First-principles data

With r2SCAN with HSE06 band edges, we obtain for the argon interstitial (Arᵢ) in polar orthorhombic hafnium dioxide in Pca2₁, #29 (under the most favourable growth conditions for the dopant, Δμ_Ar = 0 eV relative to the elemental phase) (remark: a lower state may be missing; the guest may have taken a host atom's site; not checked against measurements) a formation energy with Fermi level at valence band top (charge +3) of 3.74 eV and a formation energy with Fermi level at valence band top (charge +2) of 4.29 eV.

Calculations on normal In-O bond near the interface of a-HfO₂ on a-InGaZn₄O₇ (0.7 Å into the amorphous InGaZn4O7 from interface 2, total charge 0, reaction: In-O + H2 → In-H + H-O) with r2SCAN (remark: one path at one site in one model; only H's modes are counted; not checked against measurements) yield a zero-point correction to the forward barrier (with hydrogen) of -0.025 eV, a zero-point correction to the forward barrier (with deuterium) of -0.018 eV, a zero-point correction to the reverse barrier (with hydrogen) of -0.135 eV, a zero-point correction to the reverse barrier (with deuterium) of -0.096 eV, a zero-point correction to the reaction energy (with hydrogen) of 0.110 eV and a zero-point correction to the reaction energy (with deuterium) of 0.078 eV.

Calculations on the gas-phase dissociation ZrMeF2 → ZrF2 + CH3 with CCSD(T)//ωB97X-D3(BJ) (remark: not checked against measurements; a ground state's spin is unsure) yield a bond dissociation energy at 0 K of 3.22 eV.

Calculations on Os on Ga's site in wurtzite GaN in P63mc (net spin 0 μB at charge +1 and 1 μB at charge 0) with DD-r2SCAN (remark: such values missed their lab check) yield a vertical photoionization energy (electron release from charge 0) of 1.33 eV, a vertical emission energy if radiative (hole capture at charge 0) of 2.36 eV and a vertical photoionization energy (hole release from charge +1) of 3.68 eV.

Calculations on butylsilane adsorbed on methylated amorphous SiO2 (a model of SiOCH), with 2.8 Si-CH3 and 1.4 OH per nm² (1.45 nm² cell, gas at 10 Pa) with transition-state theory on r2SCAN+rVV10 (remark: not checked against measurements; one patch of a glass that a learned potential made; the slab may have a lower form) yield a log10 of the equilibrium fractional coverage by the intact molecule, ignoring reactions (250 °C) of -8.3.

Calculations on the reaction cyclo[C(CH2)CHCHCHCH]* → cyclo[C(CH2)CCHCHCH]* + H* on Pt(111) with harmonic transition-state theory on rev-vdW-DF2 (remark: this method missed its lab check on barriers) yield a log10 of the forward rate constant in s⁻¹ (200 °C) of -1.2, a log10 of the forward rate constant in s⁻¹ (300 °C) of 1.3, a log10 of the forward rate constant in s⁻¹ (400 °C) of 3.0, a log10 of the backward rate constant in s⁻¹ (300 °C, per site at unit coverages) of 7.4 and a log10 of the reaction probability per collision from the gas (300 °C) of 0.0.

With r2SCAN+rVV10, we obtain for MoCl5 adsorbed on a full inhibitor layer of butylamine (bound by BuNH2 → C4H10N* + ½ H2; 6.1 per nm²), less one molecule per cell, on clean W(110) (1.48 nm² of surface per supercell) (remark: not checked against measurements; it binds more strongly between the inhibitors; the adsorbed precursor is ionized, so this holds only at about one per cell) a molecular adsorption energy (negative if bound) of -1.86 eV.

Calculations on the gas-phase dissociative ionization e⁻ + BMeBr → BBr + CH3⁺ + 2 e⁻ with ωB97M-V//ωB97X-D3(BJ) (remark: not checked against measurements) yield a thermochemical threshold energy at 0 K of 12.53 eV.

Calculations on the reaction Al* + F* + HCOOH(g) → Al(HCOO)* + HF(g) at a top Al atom (originally bonded to 2 O and 2 F) on a-Al₂O₃ surface, F surface density 7.2 nm⁻² (periodic surface cell, 1.11 nm² in area) with HSE06-D3(BJ)//r2SCAN+rVV10 (remark: not checked against measurements; one patch of a glass that a learned potential made; the surface is metastable, as it has a lower form) yield a reaction energy of the ligand's uptake of -0.33 eV.

Calculations on Σ3 (112)[11̄0] STGB in fcc Ag with PBEsol (remark: not checked against measurements; a lower structure may exist; the work of separation may be too high; may depend on the cell's size) yield a work of separation of 1.88 J/m².

Calculations on Pca2₁ ZrO₂ with 12.5% Yb on cation sites, compensated by vacancies on 3.12% of O sites (zero stress, one Zr₂₈Yb₄O₆₂ special quasirandom structure (SQS)) with r2SCAN (remark: not checked against measurements; uncertain, as one strain is very soft) yield a Hill bulk modulus of 199 GPa and a Hill shear modulus of 82 GPa.

Calculations on the gas-phase reaction Co(dmap)3 → Co(dmap)2 + dmap (dmap: 1-dimethylamino-2-propoxo) with ωB97M-V//PBE0-D3(BJ) (remark: not checked against measurements; a ground state's spin is unsure) yield a bond dissociation enthalpy at 298 K of 156.3 kJ/mol, a Gibbs energy of reaction at 298 K and 1 bar of 92 kJ/mol, a Gibbs energy of reaction at 500 K and 1 bar of 47 kJ/mol and a Gibbs energy of reaction at 700 K and 1 bar of 2 kJ/mol.

Calculations on a Si dangling bond with mixed back-bonding (two C, one N) near nitrided-SiO2-covered 4H-SiC(11-20) (0.6 Å into the 4H-SiC from interface 2, total charge 0, reaction: Si-H + HF → Si-F + H2) with RPBE (remark: one path at one site in one model; not checked against measurements) yield a forward barrier of 1.12 eV, a reverse barrier of 1.88 eV and a reaction energy (final less initial state) of -0.76 eV.

Calculations on the gas-phase ion-pair formation e⁻ + Co(OMe)2 → Co(OMe)⁻ + OCH3⁺ (rearranged) + e⁻ with CCSD(T)//ωB97X-D3(BJ) (remark: not checked against measurements) yield a thermochemical threshold energy at 0 K of 9.99 eV.

With r2SCAN-D4/SMD//B3LYP-D4 with no outer waters, we obtain for the aqueous equilibrium [In(CH3N5)(OH)(H2O)4]²⁺ + CH2N5⁻ ⇌ [In(CH2N5)(CH3N5)(OH)(H2O)3]⁺ + H2O (ligand, in any protonation state: 5-aminotetrazolate) (remark: the same calculation in ωB97M-V/SMD missed its lab check; the method's mean absolute error on like measurements is 8.8 log units) a log10 of the binding constant at 25 °C of 6.8.

Calculations on the gas-phase dissociation GaCl3(NHMe2) → GaCl2(NHMe2) + Cl with ωB97M-V//ωB97X-D3(BJ) (remark: not checked against measurements) yield a bond dissociation energy at 0 K of 4.55 eV.